{"compound": "NbV2MoO6", "space_group": "R3", "method": "PBEsol", "remark": "doubtful", "ΔH_f [eV/atom]": -2.21}
{"compound": "CuO (cupric oxide)", "space_group": "P42/mmc", "method": "r2SCAN+rVV10", "remark": "doubtful: it includes the strain energy of another functional's geometry", "ΔH_f [eV/atom]": -0.77, "measured": "CuO (tenorite, C2/c): formation enthalpy = -37.6 kcal/mol (298 K)"}
{"compound": "In4PAsSb2", "space_group": "Ama2", "method": "LDA", "ΔH_f [eV/atom]": -0.12}
{"compound": "Ag4In", "space_group": "Ccce", "method": "TPSS", "remark": "doubtful: it includes the strain energy of another functional's geometry", "ΔH_f [eV/atom]": 0.12}